[r2SCAN+rVV10] thorium tritelluride (ThTe3) [P2_1/m, no. 11]: exfoliation energy (E_exf) = 17.7 meV/Å², E_exf (no vdW term) = 4.4 meV/Å²
[r2SCAN meta-GGA] F6 O1 Pb4 [P-43m, no. 215]: magnetic moment = 0.00 μ_B/atom
[r2SCAN+U] K1 Mn1 Ni2 O6 [R-3, no. 148], neutral vacancy on the oxygen sublattice (V_{O}), O-rich: E_form = 2.09 eV
[r2SCAN meta-GGA] cobalt monoarsenide (CoAs) [Pnma, no. 62]: heat of formation = -0.19 eV/atom; vs measured: formation enthalpy -13.6 kcal/mol (CoP type, 298 K)
[r2SCAN+D4] alpha-gold monoselenide: calculated density = 9.60 g/cm^3, E_hull (compound itself excluded from the hull) = -68 meV per atom, DOS at the Fermi level = 0.10 per eV per atom
[r2SCAN meta-GGA] WS2: monolayer WS2 with 3 W removed, structure 896df9: E − E_start = 0.11 eV
[r2SCAN meta-GGA] Ge1 La1 Ru1 [P4/nmm, no. 129]: heat of formation = -0.75 eV/atom
[r2SCAN meta-GGA] HfTi4Te4 [I4/m]: V/N = 22.1 Å³ per atom
[r2SCAN meta-GGA] Co2 Gd3 P5 [I4/mmm, no. 139]: heat of formation = -1.16 eV/atom
[r2SCAN+U] Ag1 Cr1 O4 [Cmcm, no. 63]: largest atom-resolved magnetic moment = 0.39 μB, μ_0M_s = 0.00 T, energy of the lowest non-ferromagnetic order relative to the ferromagnetic state = -48 meV per magnetic atom
[DFT (PBE)] Lu1 Pt1 [Pm-3m, no. 221]: magnetic moment = 0.00 μ_B/atom
[r2SCAN meta-GGA] Zr9Ni8 [Immm]: calculated density = 7.39 g/cm^3, E_hull (compound itself excluded from the hull) = 30 meV per atom, E_coh per atom = 5.60 eV/atom, DOS at the Fermi level = 0.67 per eV per atom
[a learned potential, in random cells that it relaxed and DFT didn't] Heusler Co2VSi: energy of atomic ordering from a machine-learning force field (MLFF) = 100 meV per atom
[r2SCAN meta-GGA] RbBa3(N3)Te3 [P21/m]: V/N = 34.6 Å³ per atom
[VASP (PBEsol with hybrid band edges)] GeO2 with 5% SnO2, doped with 10^18.6 cm⁻³ In, grown at 800 °C with anion share 0 and 10^−1 bar of hydrogen, annealed at 750 °C (remark: hydrogen from H2 or its compound with the anion, whichever gives it the lower chemical potential): Fermi level at room temperature = 0.415 eV, acceptor energy level = 0.118 eV, log₁₀ of the charge carried by compensating defects in e per cm³ = 18.48, log10 of the solid solubility limit in atoms/cm³ = 13.39, dopant supersaturation = 1.51 eV
[HSE06 hybrid DFT] Cs2Sn2S3 [I213]: calculated smallest valence-to-conduction band separation at the same k-point = 1.64 eV
[r2SCAN meta-GGA] dilithium sulfate (Li2SO4) [Cmcm, no. 63]: magnetic moment = 0.00 μ_B/atom
[rev-vdW-DF2] I2 P1 Y2 [R-3m, no. 166]: heat of formation = -1.61 eV/atom
[HSE06 defect energies in mass action] 4H-SiC grown at T = 2200 °C with anion share 1 and doped with Al to 10^20.35 cm^-3: log10 of the hole concentration in cm⁻³ = 19.46, log10 of the solid solubility limit in atoms/cm³ = 20.30, dopant supersaturation = 0.0485 eV
[VASP (PBEsol)] 10^19 cm⁻³ Nb-doped MoS2 from growth at 1100 °C and anion share 0.75: log10 of the hole concentration in cm⁻³ = 18.46, log10 of the solid solubility limit in atoms/cm³ = 20.92, dopant supersaturation = -1.10 eV
[r2SCAN meta-GGA] Ga1 O8 P2 Sc1 [I-4m2, no. 119]: calculated density = 4.22 g/cm^3, E_hull (compound itself excluded from the hull) = 118 meV per atom, E_coh per atom = 5.65 eV/atom
[r2SCAN meta-GGA] H36 Mg15 Os6 Sb2 [Imm2, no. 44]: calculated band gap = 2.36 eV
[r2SCAN+U] ilmenite-type ZnMnO3: heat of formation = -1.82 eV/atom
[r2SCAN meta-GGA] SiO2: α-quartz with 2 C and 1 N added, and 2 O removed, in charge state +1, structure d764ed: E − E_start = -6.10 eV